Simulation summary

When the band of the antisymmetric Si-Cl stretch of Cl bonded to Si (3 modes per cell) at the reacting site after the step O-H* + Si2Cl6 → O-Si(SiCl3)Cl2* + HCl (SiCl3 = trichlorosilyl) on amorphous InGaZnO4 with 6.9 OH/nm² (in-plane cell area of 1.2 nm²) is calculated with DFT (PBEsol) (remark: not checked against measurements; one small patch, and a learned potential made the glass; the product may have lower forms), the infrared intensity (per cell, field normal to the surface) is 60 km/mol.
We ran PBEsol ΔSCF on r2SCAN+rVV10 geometries on a surface Hf atom (bonded to 6 O, and to Co of the adsorbate; 1.1 Å below the adsorbate-free surface's top heavy atom) beside intact adsorbed CoCp(CO)2 on bare monoclinic HfO2(001) (coverage 0.95 per nm²) (remark: its lab check passed, but had no case like this; the surface is metastable, as it has a lower form; a bond of the surface opens; less sure, as electrons probably drifted into a level that the hole pulls down; less sure for a transition metal in a compound) and found that its core-level Hf 4f7/2 binding-energy shift (relative to the substrate's own line) is -0.20 eV.
We ran HSE06 ΔSCF on r2SCAN+rVV10 geometries on a C atom (bonded to 3 H and Al; one of 3 alike) of intact adsorbed AlMe3 on hydroxylated anatase TiO2(001), with 4.7 terminal OH per nm² (coverage 0.78 per nm²) (remark: not checked against measurements; the real surface's full reconstruction is left out; at best metastable, as a reacted form is lower) and found that its core-level C 1s binding-energy shift (relative to C bonded to 3 H and Al in gaseous AlMe3) is -1.39 eV.
We ran r2SCAN+rVV10 on a single Ni adatom on bare RuO2(110) (remark: this method missed its lab check on metal adatoms; the slab's magnetism may be an artefact) and found that its adsorption energy from the free atom (negative if bound) is -3.378 eV.
We ran PW6B95-D3(BJ)//ωB97X-D3(BJ) on the gas-phase protolysis NbH3Cp2 + HI → NbH2Cp2I + H2 (remark: the same calculation in ωB97M-V missed its lab check on activation energies) and found that its activation enthalpy at 298 K (from separated reactants, singlet path) is 28.4 kJ/mol.
We ran r2SCAN on HSE06 geometries on B on Si's site next to Mg on Si's site in 4H-SiC (space group P63mc) (4H polytype, charge +1, spin 1, on the quasi-cubic site of Si and the quasi-cubic site of Si, about C1 symmetry, nucleus: Si with 4 C at 1.87 to 1.90 Å, 1.87 Å from the atom with the most spin) (remark: the isotropic part lacks core polarization) and found that its isotropic ²⁹Si hyperfine coupling a is 10.7 MHz and its axial ²⁹Si hyperfine coupling b (A∥ = a + 2b) is -0.63 MHz.
When a complex of a scandium dopant on a hafnium site and a carbon dopant on an oxygen site (ScHf–CO) in ordered Hf0.5Zr0.5O2 (space group No. 7) (polar orthorhombic phase, Hf and Zr in alternate (001) planes, charge +2, spin 1/2, on the O site with 1 Hf and 2 Zr at a mean 2.11 Å, about C1 symmetry, nucleus: Sc with 6 O at 2.04 to 2.17 Å and 1 C at 2.26 Å, part of the defect, 2.26 Å from the atom with the most spin) is calculated with DD-PBE0 on HSE06 geometries, the net spin on the atom (in its Voronoi cell) is 0.082 electrons.
When an O atom (bonded to 2 In and 1 Ga; 3.54 Å from the defect) at an O vacancy (charge 0; the missing O was bonded to 2 In, 1 Ga and 1 Zn; nearest metals Ga at 2.2 Å, Zn at 2.2 Å, In at 2.3 Å, In at 2.6 Å and In at 3.0 Å) in a-InGaZnO (In:Ga:Zn = 2:1:1) is calculated with HSE06 on r2SCAN geometries (remark: such values missed their lab check; a learned potential made the glass; includes a lasting rearrangement of the glass), the quadrupole coupling C_Q of ¹⁷O is 3.52 MHz.
When the reaction Si2Cl6* → SiCl2SiCl3* + Cl* on Si-terminated tetragonal MoSi2(112) precovered with 3.0 (Cp) per nm² (in-plane cell area 1.65 nm²) is calculated with harmonic transition-state theory on RPBE//rev-vdW-DF2 (remark: the layer rearranges into a higher form than its reference, and a lower one may exist; the search may have missed a lower arrangement of the layer; may be too fast, as any rise to the separated fragments isn't counted; the reactant is unbound in this method, so this means little), the log10 of the forward rate constant in s⁻¹ (200 °C) is -3.5, the log10 of the forward rate constant in s⁻¹ (300 °C) is -0.6 and the log10 of the forward rate constant in s⁻¹ (400 °C) is 1.4.
We ran HISS on near-interface Ga vacancy in a pseudomorphic In0.5Ga0.5As/InP(001) heterostructure (d = 5.2 Å from interface 1 into In0.5Ga0.5As, NN: 4 As) (remark: one site in one model; a metastable level in HSE06; a broken-symmetry spin state; the same calculation in HSE06 missed its lab check) and found that its transition level above valence band of In0.5Ga0.5As (-1/-2) is 0.46 eV.
When H transfer from HCOOH* to dmap*, giving Hdmap* and HCOO*, on Cu(111) (Hdmap: 1-dimethylamino-2-propanol, dmap: 1-dimethylamino-2-propoxide) is calculated with harmonic transition-state theory on rev-vdW-DF2 (remark: this method missed its lab check on barriers; no saddle, as the path falls straight to the products), the log10 of the forward rate constant in s⁻¹ (200 °C, per site at unit coverages) is 12.8, the log10 of the forward rate constant in s⁻¹ (300 °C, per site at unit coverages) is 12.7, the log10 of the forward rate constant in s⁻¹ (400 °C, per site at unit coverages) is 12.6 and the log10 of the backward rate constant in s⁻¹ (300 °C, per site at unit coverages) is 11.6.
We ran DFT (r2SCAN) on an O atom (of a hydroxyl; neighbours Ga at 1.87 Å (which has 4 O), Ga at 1.91 Å (4 O); H at 0.988 Å; 0.99 Å from the defect) at two interstitial H from a split H2 (charge 0; as one H on metal and a hydroxyl; the metals nearest to either H are Ga at 1.6 Å, Ga at 2.4 Å, Ga at 2.5 Å, Zn at 2.8 Å and Ga at 3.0 Å) in amorphous gallium-zinc oxide (5:1 Ga:Zn) (remark: not checked against measurements; a learned potential made the glass; with the core hole its sign may differ) and found that its initial-state O 1s binding-energy shift (relative to its element's mean in the defect-free film) is 1.22 eV and its initial-state O 1s binding-energy shift (relative to the same atom without the defect) is 2.13 eV.